DFT results

At the r²SCAN level, Ga7Cu5Mg (space group No. 44) shows a G of 41 GPa and a Young's modulus (Y) of 108 GPa. According to r²SCAN+rVV10, Ca4ZrN4 (space group P-1) has a G of 43 GPa and a Young's modulus (Y) of 113 GPa.